DFT results

Q: What does PBEsol give for MoAlB MAB phase (001) (4.6 Å slab)?
A: The surface energy per unit area is 3.02 J m⁻².

Q: What does PET-OMat-S (machine-learned potential) give for dibarium nitride (11-20) (R-3m) (5.9 Å slab)?
A: The surface energy per unit area is 0.26 J m⁻².

Q: What does r2SCAN give for BeCdHgSe3 (11-20) (P3m1) (4.1 Å slab)?
A: The surface energy per unit area is 0.16 J m⁻².

Task: estimate the PW91 result for CoFe3 (110) (P4/mmm) (4.0 Å slab) (remark: doubtful: it includes the strain energy of another functional's geometry).
Answer: surface energy per unit area 2.59 J m⁻²

Task: estimate the r2SCAN result for the (100) surface of HPbOBr (Pnma) (3.6 Å film).
Answer: surface energy per unit area 0.33 J m⁻²

Task: estimate the r2SCAN result for Na2LiNi3O6 (001) (P-1) (18.6 Å slab) (remark: doubtful: it includes the strain energy of another functional's geometry).
Answer: surface energy per unit area 0.69 J m⁻²

Task: estimate the PBE result for GeSiCSn (11-20) (P3m1) (3.7 Å slab).
Answer: surface energy per unit area 0.70 J m⁻²

Q: What does SevenNet-l3i5 (machine-learned potential) give for Cu2GaAlO4 (11-20) (P-3m1) (7.3 Å slab)?
A: The surface energy per unit area is 1.02 J m⁻².

Task: estimate the r²SCAN+rVV10 result for GePb3C3Sn (11-20) (P3m1) (3.9 Å slab) (remark: doubtful: it includes the strain energy of another functional's geometry).
Answer: surface energy per unit area 0.87 J m⁻²

Task: estimate the PBE result for In3AsSb2 (11-20) (P3m1) (6.8 Å slab) (remark: doubtful: it includes the strain energy of another functional's geometry).
Answer: surface energy per unit area 0.36 J m⁻²

Task: estimate the PBE result for the (100) surface of NiAgIn4 (I422) (6.8 Å film).
Answer: surface energy per unit area 0.47 J m⁻²

Task: estimate the PBE result for the (110) surface of TaW (Pm-3m) (6.9 Å film).
Answer: surface energy per unit area 2.95 J m⁻²

Task: estimate the PW91 result for Cu3Ga (0001) (P63/mmc) (4.3 Å slab).
Answer: surface energy per unit area 1.31 J m⁻²

Task: estimate the PET-OMAD-S (machine-learned potential) result for W3Mo2 (010) (Fmmm) (4.4 Å slab).
Answer: surface energy per unit area 3.16 J m⁻²

Q: What does r2SCAN give for the (010) surface of NiCu2 (Immm) (7.0 Å film)?
A: The surface energy per unit area is 2.06 J m⁻².

Task: estimate the SevenNet-l3i5 (machine-learned potential) result for Mn2GaB (010) (Pmn21) (6.5 Å slab).
Answer: surface energy per unit area 1.21 J m⁻²

Task: estimate the PBE result for RuNiGe2 (110) (P4/mmm) (4.3 Å slab).
Answer: surface energy per unit area 0.80 J m⁻²

Experiment gives NbC (Fm-3m) a mean surface energy of 2.35 J/m².
Task: estimate the SevenNet-0 (machine-learned potential) result for rock-salt columbium carbide (001) (Fm-3m) (13.3 Å slab).
Answer: surface energy per unit area 1.50 J m⁻²

Q: What does EAM (force field) give for CoFe (11-20) (R-3m) (6.3 Å slab)?
A: The surface energy per unit area is 2.02 J m⁻².

Task: estimate the r2SCAN result for WTiO4 (100) (Pmn21) (5.7 Å slab).
Answer: surface energy per unit area 1.26 J m⁻²

As measured, SiC (hexagonal, P63mc) has a mean surface energy of 3 J/m².
Q: What does r2SCAN give for carborundum (11-20) (R-3m) (13.9 Å slab)?
A: The surface energy per unit area is 2.74 J m⁻².

Q: What does MACE-MPA-0 (machine-learned potential) give for zircon-type scandium orthoarsenate (110) (4.8 Å slab)?
A: The surface energy per unit area is 0.70 J m⁻².

Q: What does EAM (force field) give for TiAgAl2 (110) (P4/mmm) (6.1 Å slab)?
A: The surface energy per unit area is 1.05 J m⁻².

Q: What does MACE-MPA-0 (machine-learned potential) give for RbKCl2 (110) (P4/mmm) (9.4 Å slab)?
A: The surface energy per unit area is 0.13 J m⁻².